| compound | space group | case | theory | volume per atom [Å³/atom] |
|---|---|---|---|---|
| rhombohedral Bi3Sb2Te5 | No. 166 | at 6 GPa | PET-OMat-S (machine-learned potential) | 28.6 |